DFT results

Task: estimate the r2SCAN molecular dynamics result for the recoil ejection of Ti from the surface of initially bare TiN(100) surface with N replaced by 3 F (1.4 per nm²) (outward normal recoil of Ti (4 Ti-N, 1 Ti-F surface bonds, depth 2.04 Å below the top atom), cell area 0.71 nm², 0 K) (remark: not checked against measurements; the free atom's calculated spin isn't the real one's).
Answer: outward kinetic energy left to the Ti once it has escaped (estimated after a recoil of 9.235 eV) 0.26 eV and outward kinetic energy left to the Ti once it has escaped (estimated after a recoil of 12.03 eV) 3.27 eV